Calculated properties

When Tl2PBi (space group I-42d) is calculated with PET-OMAD-S (machine-learned potential), the Voigt–Reuss–Hill shear modulus is 13.37 GPa, the Hill-averaged Young's modulus is 35.93 GPa, the single-crystal elastic constant C11 is 49.53 GPa, the single-crystal elastic constant C12 is 33.93 GPa, the single-crystal elastic constant C13 is 32.49 GPa and the single-crystal elastic constant C33 is 48.45 GPa. We ran GGA-PBEsol on K2AgAuS2 (space group P-6m2) (remark: doubtful: the cell is unstable against strain in DFT) and found that its Voigt–Reuss–Hill shear modulus is 14.13 GPa, its Hill-averaged Young's modulus is 37.93 GPa, its single-crystal elastic constant C11 is 89.76 GPa, its single-crystal elastic constant C12 is 71.61 GPa, its single-crystal elastic constant C13 is 14.81 GPa and its single-crystal elastic constant C33 is 40.38 GPa. When Ti$_{2}$Sb (space group P6$_{3}$/mmc, no. 194) is calculated with MACE-MPA-0 (machine-learned potential), the Voigt–Reuss–Hill shear modulus is 41.30 GPa, the Hill-averaged Young's modulus is 111.8 GPa, the single-crystal elastic constant C11 is 216.9 GPa, the single-crystal elastic constant C12 is 125.7 GPa, the single-crystal elastic constant C13 is 46.05 GPa and the single-crystal elastic constant C33 is 279.3 GPa. When BeCd$_{3}$S$_{2}$Se$_{2}$ (space group R3m, no. 160) is calculated with r²SCAN, the Voigt–Reuss–Hill shear modulus is 18.09 GPa, the Hill-averaged Young's modulus is 49.31 GPa, the single-crystal elastic constant C11 is 81.61 GPa, the single-crystal elastic constant C12 is 44.68 GPa and the single-crystal elastic constant C13 is 43.90 GPa. When zeta-phase Ta$_{4}$C$_{3}$ is calculated with SevenNet-l3i5 (machine-learned potential), the Voigt–Reuss–Hill shear modulus is 115.9 GPa, the Hill-averaged Young's modulus is 305.2 GPa, the single-crystal elastic constant C11 is 439.0 GPa, the single-crystal elastic constant C12 is 173.9 GPa, the single-crystal elastic constant C13 is 211.5 GPa and the single-crystal elastic constant C33 is 422.8 GPa. When AlBSb2 (space group R3m) is calculated with PET-MAD-S 1.6 (machine-learned potential), the Voigt–Reuss–Hill shear modulus is 41.01 GPa, the Hill-averaged Young's modulus is 102.2 GPa, the single-crystal elastic constant C11 is 119.3 GPa, the single-crystal elastic constant C12 is 34.59 GPa, the single-crystal elastic constant C13 is 34.84 GPa and the single-crystal elastic constant C33 is 162.6 GPa. We ran r²SCAN on Ag2HgSnSe3Te (space group Cm) and found that its Voigt–Reuss–Hill shear modulus is 12.76 GPa, its Hill-averaged Young's modulus is 34.96 GPa, its ν (Hill average) is 0.370, its polycrystalline longitudinal sound velocity is 3.124 km s⁻¹, its polycrystalline transverse sound velocity is 1.421 km s⁻¹ and its θ$_{D}$ from the mean sound velocity is 154.3 K. When Mg$_{2}$Lu$_{2}$Pt$_{3}$ (space group R$\bar{3}$m, no. 166) is calculated with PET-OMat-S (machine-learned potential), the Voigt–Reuss–Hill shear modulus is 32.55 GPa, the Hill-averaged Young's modulus is 87.48 GPa, the single-crystal elastic constant C11 is 148.3 GPa, the single-crystal elastic constant C12 is 83.54 GPa, the single-crystal elastic constant C13 is 61.03 GPa and the single-crystal elastic constant C33 is 137.0 GPa. We ran PET-OMat-S (machine-learned potential) on TaCoPd6 (space group P-6m2) and found that its Voigt–Reuss–Hill shear modulus is 63.28 GPa, its Hill-averaged Young's modulus is 170.3 GPa, its single-crystal elastic constant C11 is 282.0 GPa, its single-crystal elastic constant C12 is 136.8 GPa, its single-crystal elastic constant C13 is 126.4 GPa and its single-crystal elastic constant C33 is 316.2 GPa. When NiPd5Si3 (space group I-4m2) is calculated with PET-OMat-S (machine-learned potential), the Voigt–Reuss–Hill shear modulus is 35.92 GPa, the Hill-averaged Young's modulus is 100.0 GPa, the single-crystal elastic constant C11 is 208.6 GPa, the single-crystal elastic constant C12 is 123.0 GPa, the single-crystal elastic constant C13 is 132.9 GPa and the single-crystal elastic constant C33 is 203.0 GPa. We ran PET-MAD-S 1.6 (machine-learned potential) on RbAu$_{2}$PSe$_{4}$ (space group I222, no. 23) and found that its Voigt–Reuss–Hill shear modulus is 7.50 GPa, its Hill-averaged Young's modulus is 19.62 GPa, its ν (Hill average) is 0.308, its polycrystalline longitudinal sound velocity is 2.149 km s⁻¹, its polycrystalline transverse sound velocity is 1.131 km s⁻¹ and its θ$_{D}$ from the mean sound velocity is 122.2 K. When LiCu$_{3}$ (space group Pm$\bar{3}$m, no. 221) (cell parameters taken from AuCu$_{3}$) is calculated with SevenNet-l3i5 (machine-learned potential), the Voigt–Reuss–Hill shear modulus is 24.52 GPa, the Hill-averaged Young's modulus is 63.87 GPa, the single-crystal elastic constant C11 is 73.15 GPa, the single-crystal elastic constant C12 is 44.09 GPa, the single-crystal elastic constant C44 is 34.83 GPa and the ν (Hill average) is 0.302. When Y$_{2}$Au$_{6}$Al (space group C2/m, no. 12) is calculated with MACE-MPA-0 (machine-learned potential), the Voigt–Reuss–Hill shear modulus is 15.14 GPa, the Hill-averaged Young's modulus is 43.16 GPa, the ν (Hill average) is 0.425, the polycrystalline longitudinal sound velocity is 3.052 km s⁻¹, the polycrystalline transverse sound velocity is 1.104 km s⁻¹ and the θ$_{D}$ from the mean sound velocity is 136.2 K. When MgHg4S5 (space group P63mc) is calculated with SevenNet-0+D3(BJ) (machine-learned potential), the Voigt–Reuss–Hill shear modulus is 11.01 GPa, the Hill-averaged Young's modulus is 30.90 GPa, the energy relative to the P3m1 ordering with 20% unlike pairs is 0.796 meV/atom, the ν (Hill average) is 0.404, the polycrystalline longitudinal sound velocity is 3.240 km s⁻¹ and the polycrystalline transverse sound velocity is 1.303 km s⁻¹. When NbIrSi (space group F$\bar{4}$3m, no. 216) (cell parameters taken from NbIrGe) is calculated with LDA, the Voigt–Reuss–Hill shear modulus is 86.50 GPa, the Hill-averaged Young's modulus is 226.5 GPa, the single-crystal elastic constant C11 is 285.0 GPa, the single-crystal elastic constant C12 is 154.3 GPa and the single-crystal elastic constant C44 is 104.4 GPa. We ran PET-MAD-S 1.6+D3(BJ) (machine-learned potential) on C$_{6}$H$_{4}$F$_{4}$Br$_{2}$As$_{2}$ (space group P$\bar{1}$, no. 2) and found that its Voigt–Reuss–Hill shear modulus is 2.74 GPa, its Hill-averaged Young's modulus is 7.18 GPa and its ν (Hill average) is 0.310.